- orthorhombic MoW$_{2}$Ta (Cmm2): EAM (force field) volume per atom 16.3 Å³/atom
- mohite (SnCu$_{2}$S$_{3}$), (010) facet, 5.8 Å slab: PBE γ$_{surf}$ 0.38 J m-2
- BiSb$_{3}$Se$_{3}$Te$_{3}$, neutral Se vacancy (next to 2 Bi and 4 Sb) in a sheet, cell size N$_{atoms}$ = 20: PBEsol calculated largest eigenvalue gap in the neighborhood of the Fermi level 0.291 eV, calculated E$_{gap}$ (HOMO-LUMO) 0.291 eV
- Ba2As2Se5 (P21), neutral As vacancy (site 4 of 4), 36-atom cell, from the pure elements: SevenNet-0 (machine-learned potential) formation energy E$_{f}$ 0.75 eV
- cubic SnCu$_{4}$Mg (F$\bar{4}$3m), neutral Sn vacancy, vs. pure elements, 24 atoms/cell: PBE (remark: doubtful: it includes the strain energy of another functional's geometry) formation energy E$_{f}$ 1.73 eV
- monoclinic Sc$_{3}$B$_{5}$N$_{8}$ (Cm): r2SCAN mean Sc–neighbor distance (4 nearest neighbors) 2.185 Å
- orthorhombic Al$_{3}$As$_{2}$Sb (010) (Imm2), 12.4 Å slab: HSEsol calculated minimum direct band gap 1.698 eV
- 1T-ZrTe$_{2}$, Sb dopant on a Te site, sublattice concentration 1/18: LDA density of electronic states g(E) within roughly 0.4 eV on either side of the Fermi level 0.347 states/eV per atom
- monoclinic ordered Hf$_{0.75}$Zr$_{0.25}$Se$_{2}$ (P2/m), two-dimensional crystal, 1-layer slab: r²SCAN+rVV10 CBM depth below vacuum 5.06 eV
- tetragonal MoGeSi (I4mm), Ga dopant on a Si site, sublattice concentration 1/9: LDA (remark: doubtful) density of electronic states g(E) within roughly 0.4 eV on either side of the Fermi level 0.209 states/eV per atom
- TiPt3, (111) film, about 9 Å thick, with Ni for the outermost Pt: PBEsol calculated band gap 0.00 eV
- SnPb3 (Cm): LDA calculated band gap 0.00 eV
- cubic Pb$_{3}$Sr (Pm$\bar{3}$m): r2SCAN unit cell dimension a 5.006 Å, theoretical density 9.389 g/cm³, mean NN distance 3.540 Å, mean Sr–neighbor distance (12 nearest neighbors) 3.540 Å
- Ga (Cmce), (001) surface, 9.0 Å film: PBEsol γ$_{surf}$ 0.72 J m-2 [observed: Ga (Cmce): mean surface energy 0.767 J/m² (283 to 293 K)]
- tetragonal Ir$_{2}$LaAs$_{2}$ (100) (P4/nmm), 6.5 Å slab: PET-OMat-S (machine-learned potential) γ$_{surf}$ 0.90 J m-2
- rhombohedral Al$_{4}$NiRhRu$_{2}$ (R$\bar{3}$m), neutral antisite Rh on the Ru sublattice, vs. pure elements, 32 atoms/cell: PBEsol (remark: doubtful: it includes the strain energy of another functional's geometry) formation energy E$_{f}$ -0.73 eV
- monoclinic AlGa$_{3}$In$_{2}$As$_{6}$ (Cm): PBEsol mean As–neighbor distance (4 nearest neighbors) 2.515 Å
- ZrSnTeSSe$_{2}$, two-dimensional crystal: PBEsol unit cell dimension a 3.695 Å, length of lattice vector b 6.732 Å, mean NN distance 2.648 Å, thickness t measured between outermost atomic centres 3.542 Å, mean Zr–neighbor distance (6 nearest neighbors) 2.733 Å
- rock-salt TaC (Fm-3m), (001) surface, 11.1 Å film: WC (remark: doubtful: it includes the strain energy of another functional's geometry) γ$_{surf}$ 1.81 J m-2 [observed: TaC (phase not stated): mean surface energy 1.29 J/m² (1373 K)]
- RbPb₂AsBr₂ (P-6m2), (11-20) facet, 6.4 Å thick film: HSEsol calculated minimum direct band gap 1.100 eV
- BN (P-6m2), sheet, 1 layer: SCAN CBM depth below vacuum 0.84 eV [observed: BN (cubic, F-43m): electron affinity -0.3 eV]
- Ge7Sn3 (Imm2): GFN1-xTB (tight binding) incompressibility 66 GPa
- tetragonal YTeF (100) (P4/nmm), 12.2 Å slab: PET-MAD-S 1.6 (machine-learned potential) γ$_{surf}$ 0.51 J m-2
- TaW2Mo2 (I4/mmm), (110) surface, 9.0 Å film: PBEsol (remark: doubtful: it includes the strain energy of another functional's geometry) γ$_{surf}$ 3.44 J m-2
- tetragonal SrSi$_{2}$ (100), 4.4 Å slab: optB88-vdW vacuum work function 3.15 eV
- monoclinic Al$_{3}$Zr (C2/m), Ta dopant on a Zr site, sublattice concentration 1/8: r2SCAN unit cell dimension a 5.628 Å, length of lattice vector b 5.628 Å, c 9.026 Å, avg. dopant–NN distance (12 neighbors) 2.862 Å, lattice volume change on a per-atom basis -1.300 %
- hexagonal ordered GaSe$_{0.5}$S$_{0.5}$ (P6$_{3}$mc), two-dimensional crystal, 1-layer slab: PBE+D3(BJ) mean NN distance 2.420 Å, thickness t measured between outermost atomic centres 4.750 Å, unit cell dimension a 3.692 Å
- tetragonal WGeSi (I4mm), neutral W vacancy, cell size N$_{atoms}$ = 27: MS2 density of electronic states g(E) within roughly 0.4 eV on either side of the Fermi level 0.188 states/eV per atom
- thortveitite-type In$_{2}$Si$_{2}$O$_{7}$ (110), 15.6 Å slab: PW91 calculated minimum direct band gap 2.471 eV
- SrCaPb2Ti4O12 (I4/mmm): PBE theoretical density 6.290 g/cm³, mean NN distance 2.122 Å, unit cell dimension a 5.568 Å, c 15.76 Å, mean Sr–neighbor distance (12 nearest neighbors) 2.762 Å, mean Ca–neighbor distance (12 nearest neighbors) 2.746 Å
- BaSrZrTiO6 (F-43m): SevenNet-0 (machine-learned potential) volume per atom 13.8 Å³/atom
- orthorhombic ordered In$_{0.8}$Ga$_{0.2}$Sb (100) (Imm2), 4.6 Å slab: PW91 VBM depth below vacuum 4.71 eV